Calculated properties

Q: What does MACE-MPA-0 (machine-learned potential) give for FeCuPd8Pt (space group No. 8)?
A: The ΔHf is -0.1 eV/atom.